DFT results

| Crystal | Space group | Functional | Heat of formation [eV/atom] |
|---|---|---|---|
| Ca2Pd4SiGeBi2 | Amm2 | HSE06 | -0.71 |